HSE06, as a correction to r2SCAN+rVV10 gives the Ca3BiN (10-10) surface [P63/mmc, #194] (remark: about 1.6 eV less on a face of like energy) a HSE06 ionization potential of 3.66 eV and an EA (HSE06) of 2.41 eV.